First-principles data

ZrWS₂ (Pmm2), uniaxial strain ε = -2% along [010] by PBE (remark: doubtful) -> strain energy 5.119 meV per atom
Nb₂WMo₃ (Cmm2), (001) in-plane biaxial strain of -3%, no out-of-plane cell relaxation by SevenNet-l3i5 (machine-learned potential) -> strain energy 52.23 meV per atom, half-trace of the in-plane stress tensor (compression negative) -18.17 GPa
MgCdPI (P3m1), -1% biaxial strain in the (0001) plane by PET-OMAD-S+D3(BJ) (machine-learned potential) -> strain energy 1.970 meV per atom, half-trace of the in-plane stress tensor (compression negative) -1.105 GPa
zinc-blende InAs (F4̄3m), under biaxial strain of +3% in the (110) plane by SevenNet-l3i5 (machine-learned potential) -> strain energy 14.38 meV per atom, half-trace of the in-plane stress tensor (compression negative) 2.565 GPa
BaSrHfZrO6 (F-43m), +1% biaxial strain in the (001) plane by r²SCAN -> strain energy 3.130 meV per atom, half-trace of the in-plane stress tensor (compression negative) 3.689 GPa
Sr2HfTiO6 (Amm2), -0.75% biaxial strain in the (001) plane by MACE-MPA-0 (machine-learned potential) -> strain energy 1.470 meV per atom, half-trace of the in-plane stress tensor (compression negative) -2.368 GPa
GeSiN₂O (Cm), uniaxial strain ε = +1% along [010] by PBE -> strain energy 0.803 meV per atom, uniaxial stress (tension positive) 2.133 GPa
β′-MoO3 (P21/c), +1% biaxial strain in the (001) plane, other dimensions held by r²SCAN -> strain energy 1.096 meV per atom, half-trace of the in-plane stress tensor (compression negative) 1.141 GPa
Y₃Ru (Pnma), (001) in-plane biaxial strain of -3%, no out-of-plane cell relaxation by PBEsol -> strain energy 23.73 meV per atom, half-trace of the in-plane stress tensor (compression negative) -5.128 GPa
MgZnSi2N4 (P21), -0.8% uniaxial strain along [100] by PBEsol -> strain energy 0.606 meV per atom, uniaxial stress (tension positive) -2.208 GPa
Zn₂SeTe (R3m), uniaxial strain ε = +1% along [0001] by PBEsol -> strain energy 0.624 meV per atom, uniaxial stress (tension positive) 0.874 GPa
InGaAl₂O₆ (R3), uniaxial strain ε = +3% along [112̄0] by PBE -> strain energy 7.622 meV per atom, uniaxial stress (tension positive) 8.302 GPa
Li2GeO3 (Cmc21), -0.8% biaxial strain in the (001) plane by PET-MAD-S 1.6 (machine-learned potential) -> strain energy 0.640 meV per atom, half-trace of the in-plane stress tensor (compression negative) -1.248 GPa
Y₂Cl₃ (C2/m), under biaxial strain of +3.6% in the (001) plane by PBE -> strain energy 6.533 meV per atom, half-trace of the in-plane stress tensor (compression negative) 1.334 GPa
BaPbZr₂O₆ (Amm2), under biaxial strain of +4.5% in the (001) plane by MACE-MPA-0+D3(BJ) (machine-learned potential) -> strain energy 47.78 meV per atom, half-trace of the in-plane stress tensor (compression negative) 10.68 GPa
CoCu (P-6m2), -2.4% biaxial strain in the (11-20) plane, other dimensions held by PBEsol (remark: doubtful) -> strain energy 18.07 meV per atom